Computed values

| Crystal | Symmetry | Case | Method | Remark | Result |
|---|---|---|---|---|---|
| ZnInGaO4 | R3m | Cr on Ga's site | G0W0@r2SCAN + r2SCAN relaxation energies | less sure for a partly filled d or f shell; a charge may not be stable; an unsure finite-size correction; the carriers may be the host's own; the host's gap may be too narrow; a doubtful quasiparticle; not converged with the cell's size; not checked against measurements | charge-state transition level (2+/3+) referenced to the VBM 0.39 eV |
| gas-phase dissociation Ru(EtCp)(dmpd) → Ru(dmpd) + EtCp | - | dmpd: 2,4-dimethylpentadienyl | ωB97M-V//ωB97X-D3(BJ) | not checked against measurements | BDE(0 K) 5.39 eV |
| one additional Ca atom in an sp²-bonded amorphous BN network | - | mean over the most stable site of each cell | PBEsol on r2SCAN geometries | not checked against measurements; the glass is a bond-switching model; the guest binds to a flaw of the glass in some cells; a charge between them is left out, as it didn't stay on the guest | charge-state transition level (0/2+) referenced to the VBM 0.63 eV |
| Pd–Hf pair (neutral atoms, isolated) | - | lowest state found, E(AB) − E(A) − E(B) | scalar-relativistic CCSD(T) | not checked against measurements | two-body interaction energy at 0.4 Å separation 7482.5 eV; two-body interaction energy at 0.45 Å separation 5188.3 eV; two-body interaction energy at 0.5 Å separation 3639.9 eV; two-body interaction energy at 0.6 Å separation 1934.2 eV; two-body interaction energy at 0.7 Å separation 1097.1 eV; two-body interaction energy at 0.8 Å separation 635.3 eV |
| rutile TiO2 | - | tungsten on the titanium site (W_Ti), charge +1, spin 1/2, about D2h symmetry, nucleus: Ti with 6 O at 1.94 to 2.00 Å, 3.6 Å from the atom with the most spin, mean of 4 alike | PBEsol on HSE06 geometries | not checked against measurements | nuclear quadrupole coupling constant CQ of ⁴⁷Ti -15.3 MHz |
| Si3Ge in the P-4m2 structure with 12.5% Sb occupancy of the Ge sublattice (1.5×10²¹ cm⁻³) | - | long-range-ordered alloy, regularly spaced neutral dopants, constrained to the pristine r2SCAN cell, no SO coupling | TASK on r2SCAN geometries | not checked against measurements | doping-induced valence band edge shift (aligned at the host cores) -0.088 eV; spectral weight retained by the valence band edge 99 %; proportion of the VBM wavefunction residing on Sb 5.6 %; CBM shift upon doping, with host-core alignment -0.271 eV; unfolded spectral weight of the conduction band minimum 94 %; Sb character of the CBM 9.9 % |
| gaseous Nb(NH2)2⁻ | - | triplet, anion of: diamidoniobium | ωB97M-V//ωB97X-D3(BJ) | the singlet is spin-contaminated, so the true gap is probably about twice this | E(singlet) − E(triplet) 0.38 eV |
| O vacancy near the interface of HfO2/SiO2 on the Si(110) substrate | - | 4.8 Å deep in amorphous HfO2 from its first interface with SiO2, interface 2, site bonded to 3 Hf | r2SCAN | one site in one model; not converged with the cell's size; a lower structure may be missing; the same calculation in HSE06 missed its lab check | effective correlation energy U_eff at charge state +1 0.18 eV |
| Co–As pair (neutral atoms, isolated) | - | lowest state found, E(AB) − E(A) − E(B) | scalar-relativistic ωB97M-V | not checked against measurements | two-body interaction energy at 0.25 Å separation 9243.5 eV; two-body interaction energy at 0.3 Å separation 6046.2 eV; two-body interaction energy at 0.35 Å separation 4101.4 eV; two-body interaction energy at 0.4 Å separation 2766.0 eV; two-body interaction energy at 0.45 Å separation 1927.9 eV; two-body interaction energy at 0.5 Å separation 1390.8 eV |
| gas-phase reaction [SiF2]2 → 2 SiF2 | - | - | a collision-limit estimate on PBE0-D3(BJ) | not checked against measurements; at the collision or kT/h limit | maximum possible log10 k∞ at 200 °C, k∞ in s⁻¹ 13.0; maximum possible log10 k∞ at 300 °C, k∞ in s⁻¹ 13.1 |
| sulfur substituted for silicon at the (111) twin boundary in MnP-structured NiSi | - | solute concentration per unit boundary area: 0.88 nm⁻² | PBEsol | not checked against measurements | segregation energy at the most favorable site relative to the corresponding bulk NiSi site, negative if segregating -0.55 eV |
| amorphous In-Ga-Zn-O (In:Ga:Zn = 5:1:6) | - | O atom (neighbours Zn at 1.98 Å (which has 5 O), In at 2.19 Å (4 O), In at 2.23 Å (6 O), In at 2.29 Å (5 O); 3.08 Å from the defect) at an O vacancy (charge +1; the missing O was bonded to 2 In and 2 Zn; nearest metals Zn at 2.0 Å, In at 2.0 Å, In at 2.1 Å, Zn at 2.2 Å and Zn at 3.1 Å) | HSE06 on r2SCAN geometries | not checked against measurements; a learned potential made the glass; it may ionize in a larger cell; this form is never the stable one in HSE06 | isotropic ¹⁷O hyperfine constant a_iso -66.7 MHz; smallest-magnitude ¹⁷O A-tensor principal component -53.2 MHz; ¹⁷O hyperfine tensor eigenvalue of second-largest magnitude -53.4 MHz; oxygen-17 principal hyperfine parameter A of largest magnitude -93.5 MHz |
| Ti(CH2)(CH3)Cp2 adsorbed on Al-terminated Al3Ti(110) | - | - | RPBE//rev-vdW-DF2 | the same calculation in rev-vdW-DF2 missed its lab check | formation energy relative to Ti(s), CH4(g) and H2(g) 13.95 eV |
| α-Al2O3 | #167 | arsenic on the aluminum site (As_Al), charge -1, spin 1/2, about C3 symmetry, nucleus: Al with 6 O at 1.85 to 1.99 Å, 4.63 Å from the atom with the most spin, mean of 3 alike | HSE06 | the isotropic part lacks core polarization | principal ²⁷Al hyperfine coupling of smallest magnitude 2.51 MHz; ²⁷Al principal hyperfine constant Aii (middle in magnitude) 2.64 MHz; largest-magnitude principal value of the ²⁷Al hyperfine tensor 3.79 MHz |
| Hf(NMe2)4 adsorbed on Ge(100)-(2×1), with one OH and one H on each dimer, and every OH on the same side of the row | - | coverage 0.78 per nm², intact | ωB97M-V//r2SCAN+rVV10 | not checked against measurements; at best metastable, as a reacted form is lower in r2SCAN+rVV10 | adsorption energy, defined as E(adsorbate/surface) − E(surface) − E(free adsorbate) -1.36 eV |
| Si-doped polar orthorhombic Hf0.5Zr0.5O2 (Pca2₁) with Si on 6.25% of cation sites | - | Hf15Zr15Si2O64 SQS (one configuration), (111) film strained biaxially by -1%, collective polarization reversal, o-t-o path | LDA | not checked against measurements; the tetragonal structure is distorted | polarization reversal barrier 25.6 meV per formula unit; energy difference between the reversed and initial states at fixed dopant positions 11.4 meV per formula unit; Ps along c (ΔP/2) 46.9 μC/cm2 |
| amorphous In-Ga-Zn oxide (In:Ga:Zn = 2:1:2) | - | O atom (neighbours Zn at 1.93 Å (which has 4 O), In at 2.09 Å (5 O), In at 2.14 Å (6 O); 2.01 Å from the defect) at an O vacancy (charge +2; the missing O was bonded to 2 In and 2 Zn; nearest metals Zn at 1.8 Å, In at 2.3 Å, Zn at 2.9 Å, In at 2.9 Å and Zn at 3.2 Å), 1 eV broadening, energy scale calibrated to ZnO's measured peak | r2SCAN with half a core hole | such values missed their lab check; a learned potential made the glass | 5th peak energy in O K-XANES (of 6 peaks) 542.7 eV; 6th peak energy in O K-XANES (of 6 peaks) 546.6 eV |
| YAG (Y3Al5O12) | #230 | boron on the yttrium site (B_Y) | r2SCAN | - | unpaired-electron count n_unp at a net charge of +1 1; unpaired-electron count n_unp at a net charge of 0 0.0; unpaired-electron count n_unp at a net charge of -1 1; unpaired-electron count n_unp at a net charge of -2 0.0; on-site magnetic moment of B in the -1 charge state, integrated over the PAW sphere 0.42 μ_B |
| bare copper(111) | - | reaction [C2H3O2]* + Ru(dmbd)(CO)3 → [C2H3O2]Ru(dmbd)(CO)2* + CO (Ru(dmbd)(CO)3 = tricarbonyl(2,3-dimethylbutadiene)ruthenium) at a full inhibitor layer of acetic acid (bound by AcOH → C2H3O2* + ½ H2; 6.7 per nm²), 1.48 nm² supercell, gas pressure 10 Pa | transition-state theory on rev-vdW-DF2//r2SCAN+rVV10 | not checked against measurements; an unconfirmed saddle; with estimated vibrations | log₁₀ of the net reaction rate per surface site (s⁻¹) at 150 °C, side reactions ignored -23.6; log₁₀ of the net reaction rate per surface site (s⁻¹) at 250 °C, side reactions ignored -19.7; log₁₀ of the net reaction rate per surface site (s⁻¹) at 350 °C, side reactions ignored -17.1 |
| perovskite-type NdLuO3 | - | Pnma, stress-free, axes apc ≤ bpc ≤ cpc | LDA | the same calculation in r2SCAN+rVV10 missed its lab check | ω_soft (E ∥ a) 141 1/cm; soft-mode frequency ωs in the b direction 141 1/cm; frequency of the soft mode polarized along c 93 1/cm; relative contribution of the soft mode to the lattice dielectric constant along a 0.17; Δε_soft/ε_ion along b 0.17; Δε_soft/ε_ion along c 0.31 |
| aqueous Ga(OH)2(H2O)-PH2 + OH⁻ reaction (Ga–P cleavage, GaP cluster model) | - | 3 further explicit waters, etchant at 1 mol/L, an alternative to the lowest path found, hydrolysis | ωB97M-V/SMD//B3LYP-D4 | this method missed its lab check; the metal has fewer neighbors than in many solids, so may react far more easily than its film; the metal may hold too few waters; ωB97M-V's barriers on metals are below measured ones | ΔG‡(25 °C, largest rise from reactants or any earlier minimum) 108.2 kJ/mol |
| amorphous In-Ga-Zn-O (In:Ga:Zn = 4:1:1) | - | In atom (with a share of the trapped electrons; neighbours O at 2.14, 2.15, 2.20 and 2.22 Å; nearest metal In at 3.02 Å; 1.61 Å from the defect) at an O vacancy (charge 0; the missing O was bonded to 4 In; nearest metals In at 1.6 Å, In at 2.0 Å, In at 2.2 Å, In at 2.6 Å and Ga at 3.7 Å) | HSE06 ΔSCF on r2SCAN geometries | not checked against measurements; a learned potential made the glass; it may ionize in a larger cell | In 3d core-level binding energy shift relative to the In average in the defect-free film -0.55 eV |
| Ti(cyclo[CCHCHCHCH])(N(CH3)2)3 adsorbed on Si-terminated C49-TiSi2(021) (axes a < c < b) | - | - | optB88-vdW//rev-vdW-DF2 | the same calculation in rev-vdW-DF2 missed its lab check | formation energy relative to Ti(s), CH4(g), NH3(g) and H2(g) 7.69 eV |
| bare Ru(0001) | - | isopropoxodimethylaluminium adsorbed on a full inhibitor layer of acetic acid (bound by AcOH → C2H3O2* + ½ H2; 7.6 per nm²), less one molecule per cell,, 1.57 nm² cell, gas at 10 Pa | transition-state theory on r2SCAN+rVV10 | not checked against measurements; the inhibitors move aside, over an unknown barrier; with estimated vibrations | lg θeq for molecular adsorption at 250 °C, with no reactions considered -4.1 |
| Ir(111) surface with a 1/4 ML (2×2) oxygen overlayer in fcc hollow sites | - | Cl atom (bonded to Ir of the surface) of reacted SiH2Cl2 (split into ClHSi (on Ir and O), OH (with O from the slab, with no bond to the surface) and Cl (on Ir)), adsorbed at a surface density of 0.98 × 10¹⁴ per cm² | r2SCAN+rVV10 | other products may be lower | Cl–Ir bond length to the surface 2.34 angstrom; height z (z = 0 at the top heavy atom of the adsorbate-free surface) 1.2 angstrom |
| process that consumes Rh(CH2CHCH2)3(g) and 9 O2(g) and evolves 9 CO2(g) and 15/2 H2(g) per atom of solid rhodium deposited | - | - | ωB97M-V with measured sublimation enthalpies | this method missed its lab check | enthalpy of reaction at 298 K -38.68 eV |
| gaseous Mo(CO)(PF3) | - | name: carbonyl(trifluorophosphine)molybdenum | CCSD(T)//ωB97X-D3(BJ) | not checked against measurements; spin-contaminated | vertical detachment energy of the anion 1.94 eV |
| amorphous In-Ga-Zn-O (In:Ga:Zn = 2:1:3) | - | O atom (bonded to 1 In, 2 Ga and 1 Zn; 2.85 Å from the defect) at an O vacancy holding one H (charge -1; as H on metal; the missing O was bonded to 2 In and 1 Zn; nearest metals Zn at 1.8 Å, In at 2.1 Å, In at 2.3 Å, In at 3.3 Å and In at 3.4 Å) | LAK on r2SCAN geometries | such values missed their lab check; a learned potential made the glass; metals trap two of the electrons, and in HSE06 such forms are almost never as stable as charge +1; includes a lasting rearrangement of the glass | ¹⁷O quadrupolar coupling constant C_Q 3.80 MHz |
| ZnF2(110) plus one ZnF2 unit | - | reaction ZnCl2* → ZnCl2(g) at the added Zn atom (originally bonded to 5 F), 1.65 nm² surface cell | rev-vdW-DF2//r2SCAN+rVV10 | not checked against measurements | desorption energy of the etching product 1.35 eV |
| a-Si2N2O | - | reaction Si-O + HF → Si-F + H-O of one molecule with one Si-O bond, typical-bond average, N = 3 | r2SCAN on r2SCAN+rVV10 geometries | the same calculation in r2SCAN+rVV10 missed its lab check on reaction energies; a learned potential made the glass; at some sites the attacked bond doesn't fully break | ΔrE relative to the infinitely separated molecule and glass, negative if exoergic 1.27 eV |
| orthorhombic Y1 Zn3 | #62 | structure optimized with r2SCAN, axes chosen so that c > a > b | HSE06 | - | mean Fermi velocity vF 5.81 ×10⁵ m/s |
| clean RuAl(110) slab | - | O atom (bonded to H and O, and to Ru of the surface) of intact adsorbed H2O2, adsorbed at a surface density of 1.00 × 10¹⁴ per cm² | r2SCAN on r2SCAN+rVV10 geometries | at best metastable, as a reacted form is lower | ground-state Bader charge of O -0.70 e; final-state Bader charge of O, including the core-hole charge -0.57 e; ΔN_Bader of the adsorbate (core-hole state minus ground state, overestimates charge transfer) 0.78 |